{"compound": "amorphous InGaZnO4", "system": "Ga atom (with a share of the trapped electrons; neighbours O at 1.82, 1.95 and 1.95 Å; nearest metal Zn at 2.81 Å; 1.39 Å from the defect) at an O vacancy (charge 0; the missing O was bonded to 2 In, 1 Ga and 1 Zn; nearest metals Ga at 1.4 Å, In at 2.0 Å, Zn at 2.5 Å, In at 2.7 Å and Zn at 3.2 Å)", "method": "LAK on r2SCAN geometries", "remark": "such values missed their lab check; a learned potential made the glass", "⁷¹Ga quadrupolar coupling constant C_Q [MHz]": -21.8, "ηQ": 0.17}